[r²SCAN] Ca2NiSe [Cmcm, orthorhombic]: lowest plasma frequency of any direction = 0.37 eV, highest plasma frequency of any direction = 2.82 eV, root-mean-square Fermi velocity = 4.21 10⁵ m/s, resistivity times mean free path = 49.0 10⁻¹⁶ Ω m², resistivity times mean free path, along the best axis = 23.5 10⁻¹⁶ Ω m², spin polarisation of the current, negative for the minority spin = 0.0 %
[r²SCAN] Fe3AlH [Pm-3m, cubic]: lowest plasma frequency of any direction = 5.31 eV, highest plasma frequency of any direction = 5.31 eV, root-mean-square Fermi velocity = 5.00 10⁵ m/s, resistivity times mean free path = 9.4 10⁻¹⁶ Ω m², resistivity times mean free path, along the best axis = 9.4 10⁻¹⁶ Ω m², resistivity times mean free path, along the worst axis = 9.4 10⁻¹⁶ Ω m²
[r²SCAN] CaRh2P2 [I4/mmm, tetragonal]: lowest plasma frequency of any direction = 2.41 eV, highest plasma frequency of any direction = 3.88 eV, root-mean-square Fermi velocity = 2.87 10⁵ m/s, resistivity times mean free path = 20.6 10⁻¹⁶ Ω m², resistivity times mean free path, along the best axis = 13.0 10⁻¹⁶ Ω m², resistivity times mean free path, along the worst axis = 29.0 10⁻¹⁶ Ω m²
[r²SCAN] NbW [Cmmm, orthorhombic]: lowest plasma frequency of any direction = 5.29 eV, highest plasma frequency of any direction = 7.70 eV, root-mean-square Fermi velocity = 6.69 10⁵ m/s, resistivity times mean free path = 7.9 10⁻¹⁶ Ω m², resistivity times mean free path, along the best axis = 5.9 10⁻¹⁶ Ω m², resistivity times mean free path, along the worst axis = 13.7 10⁻¹⁶ Ω m²
[r²SCAN] LaRh2Si2 [I4/mmm, tetragonal]: lowest plasma frequency of any direction = 3.45 eV, highest plasma frequency of any direction = 5.07 eV, root-mean-square Fermi velocity = 4.70 10⁵ m/s, resistivity times mean free path = 15.8 10⁻¹⁶ Ω m², resistivity times mean free path, along the best axis = 11.0 10⁻¹⁶ Ω m², resistivity times mean free path, along the worst axis = 20.3 10⁻¹⁶ Ω m²
[PBE] ZrFeSi [Pnma, orthorhombic]: lowest plasma frequency of any direction = 1.97 eV, highest plasma frequency of any direction = 2.22 eV, root-mean-square Fermi velocity = 2.42 10⁵ m/s, resistivity times mean free path = 27.8 10⁻¹⁶ Ω m², resistivity times mean free path, along the best axis = 25.6 10⁻¹⁶ Ω m², resistivity times mean free path, along the worst axis = 30.9 10⁻¹⁶ Ω m²
[r²SCAN] ScMgH4 [R-3m, rhombohedral]: lowest plasma frequency of any direction = 2.76 eV, highest plasma frequency of any direction = 4.30 eV, root-mean-square Fermi velocity = 4.90 10⁵ m/s, resistivity times mean free path = 17.1 10⁻¹⁶ Ω m², resistivity times mean free path, along the best axis = 14.0 10⁻¹⁶ Ω m², resistivity times mean free path, along the worst axis = 31.2 10⁻¹⁶ Ω m²
[PBEsol] Sc5Zr3In4N4 [P3m1, trigonal]: lowest plasma frequency of any direction = 0.58 eV, highest plasma frequency of any direction = 4.47 eV, root-mean-square Fermi velocity = 4.93 10⁵ m/s, resistivity times mean free path = 19.5 10⁻¹⁶ Ω m², resistivity times mean free path, along the best axis = 13.1 10⁻¹⁶ Ω m², resistivity times mean free path, along the worst axis = 604.4 10⁻¹⁶ Ω m²
[r²SCAN] Hg24Pb17Se11 [Amm2, orthorhombic]: lowest plasma frequency of any direction = 0.33 eV, highest plasma frequency of any direction = 4.84 eV, root-mean-square Fermi velocity = 7.92 10⁵ m/s, resistivity times mean free path = 29.5 10⁻¹⁶ Ω m², resistivity times mean free path, along the best axis = 18.9 10⁻¹⁶ Ω m², spin polarisation of the current, negative for the minority spin = 0.0 %
[r²SCAN] Hf2AsS2 [R-3m]: lowest plasma frequency of any direction = 0.85 eV, highest plasma frequency of any direction = 4.29 eV, root-mean-square Fermi velocity = 5.76 10⁵ m/s, resistivity times mean free path = 23.0 10⁻¹⁶ Ω m², resistivity times mean free path, along the best axis = 15.6 10⁻¹⁶ Ω m², resistivity times mean free path, along the worst axis = 383.6 10⁻¹⁶ Ω m²
[PBEsol] Zr3Sb [I-4, tetragonal]: lowest plasma frequency of any direction = 1.27 eV, highest plasma frequency of any direction = 1.42 eV, root-mean-square Fermi velocity = 1.42 10⁵ m/s, resistivity times mean free path = 43.7 10⁻¹⁶ Ω m², resistivity times mean free path, along the best axis = 39.5 10⁻¹⁶ Ω m², resistivity times mean free path, along the worst axis = 46.1 10⁻¹⁶ Ω m²
[PBEsol] ScWC2 [P63/mmc]: lowest plasma frequency of any direction = 3.25 eV, highest plasma frequency of any direction = 4.67 eV, root-mean-square Fermi velocity = 3.23 10⁵ m/s, resistivity times mean free path = 9.5 10⁻¹⁶ Ω m², resistivity times mean free path, along the best axis = 7.6 10⁻¹⁶ Ω m², resistivity times mean free path, along the worst axis = 18.4 10⁻¹⁶ Ω m²
[r²SCAN] KIr2P2 [I4/mmm]: lowest plasma frequency of any direction = 1.32 eV, highest plasma frequency of any direction = 4.23 eV, root-mean-square Fermi velocity = 6.65 10⁵ m/s, resistivity times mean free path = 26.3 10⁻¹⁶ Ω m², resistivity times mean free path, along the best axis = 18.4 10⁻¹⁶ Ω m², resistivity times mean free path, along the worst axis = 184.1 10⁻¹⁶ Ω m²
[r²SCAN] ordered CoSb0.5As0.5 [P-6m2, hexagonal]: lowest plasma frequency of any direction = 4.21 eV, highest plasma frequency of any direction = 5.93 eV, root-mean-square Fermi velocity = 5.32 10⁵ m/s, resistivity times mean free path = 9.2 10⁻¹⁶ Ω m², resistivity times mean free path, along the best axis = 7.7 10⁻¹⁶ Ω m², resistivity times mean free path, along the worst axis = 15.1 10⁻¹⁶ Ω m²
[r²SCAN] CaGe [Cmcm, orthorhombic]: lowest plasma frequency of any direction = 2.09 eV, highest plasma frequency of any direction = 3.66 eV, root-mean-square Fermi velocity = 5.05 10⁵ m/s, resistivity times mean free path = 29.8 10⁻¹⁶ Ω m², resistivity times mean free path, along the best axis = 19.9 10⁻¹⁶ Ω m², resistivity times mean free path, along the worst axis = 52.7 10⁻¹⁶ Ω m²
[r²SCAN] YCuIn [P-62m]: lowest plasma frequency of any direction = 2.41 eV, highest plasma frequency of any direction = 5.31 eV, root-mean-square Fermi velocity = 5.32 10⁵ m/s, resistivity times mean free path = 20.3 10⁻¹⁶ Ω m², resistivity times mean free path, along the best axis = 10.1 10⁻¹⁶ Ω m², resistivity times mean free path, along the worst axis = 41.1 10⁻¹⁶ Ω m²
[r²SCAN] RhCuBe2 [P4/mmm, tetragonal]: lowest plasma frequency of any direction = 5.52 eV, highest plasma frequency of any direction = 7.21 eV, root-mean-square Fermi velocity = 7.80 10⁵ m/s, resistivity times mean free path = 9.4 10⁻¹⁶ Ω m², resistivity times mean free path, along the best axis = 8.1 10⁻¹⁶ Ω m², resistivity times mean free path, along the worst axis = 13.9 10⁻¹⁶ Ω m²
[PBE] Ca6Tl5F2 [I4/mmm, tetragonal]: lowest plasma frequency of any direction = 0.41 eV, highest plasma frequency of any direction = 5.81 eV, root-mean-square Fermi velocity = 7.06 10⁵ m/s, resistivity times mean free path = 17.4 10⁻¹⁶ Ω m², resistivity times mean free path, along the best axis = 11.6 10⁻¹⁶ Ω m², spin polarisation of the current, negative for the minority spin = 0.0 %
[r²SCAN] Cu3Se2S [Amm2]: lowest plasma frequency of any direction = 1.56 eV, highest plasma frequency of any direction = 3.81 eV, root-mean-square Fermi velocity = 4.72 10⁵ m/s, resistivity times mean free path = 23.8 10⁻¹⁶ Ω m², resistivity times mean free path, along the best axis = 16.2 10⁻¹⁶ Ω m², resistivity times mean free path, along the worst axis = 90.8 10⁻¹⁶ Ω m²
[PBE] Zr3Pd [P4/mmm]: lowest plasma frequency of any direction = 3.69 eV, highest plasma frequency of any direction = 4.14 eV, root-mean-square Fermi velocity = 3.93 10⁵ m/s, resistivity times mean free path = 12.8 10⁻¹⁶ Ω m², resistivity times mean free path, along the best axis = 12.1 10⁻¹⁶ Ω m², resistivity times mean free path, along the worst axis = 14.6 10⁻¹⁶ Ω m²
[r²SCAN] hafnium diantimonide [P4/nmm, tetragonal]: lowest plasma frequency of any direction = 2.24 eV, highest plasma frequency of any direction = 4.96 eV, root-mean-square Fermi velocity = 6.58 10⁵ m/s, resistivity times mean free path = 19.2 10⁻¹⁶ Ω m², resistivity times mean free path, along the best axis = 14.6 10⁻¹⁶ Ω m², resistivity times mean free path, along the worst axis = 51.4 10⁻¹⁶ Ω m²
[PBEsol] Ta4BC3 [Cmcm, orthorhombic]: lowest plasma frequency of any direction = 2.34 eV, highest plasma frequency of any direction = 5.89 eV, root-mean-square Fermi velocity = 6.02 10⁵ m/s, resistivity times mean free path = 13.4 10⁻¹⁶ Ω m², resistivity times mean free path, along the best axis = 9.4 10⁻¹⁶ Ω m², resistivity times mean free path, along the worst axis = 47.1 10⁻¹⁶ Ω m²
[r²SCAN] SrZnSi [P63/mmc, hexagonal]: lowest plasma frequency of any direction = 0.93 eV, highest plasma frequency of any direction = 2.04 eV, root-mean-square Fermi velocity = 3.96 10⁵ m/s, resistivity times mean free path = 73.8 10⁻¹⁶ Ω m², resistivity times mean free path, along the best axis = 56.9 10⁻¹⁶ Ω m², resistivity times mean free path, along the worst axis = 182.6 10⁻¹⁶ Ω m²
[r²SCAN] Hf2Ni [I4/mcm]: lowest plasma frequency of any direction = 1.87 eV, highest plasma frequency of any direction = 2.29 eV, root-mean-square Fermi velocity = 2.22 10⁵ m/s, resistivity times mean free path = 29.4 10⁻¹⁶ Ω m², resistivity times mean free path, along the best axis = 24.0 10⁻¹⁶ Ω m², resistivity times mean free path, along the worst axis = 33.2 10⁻¹⁶ Ω m²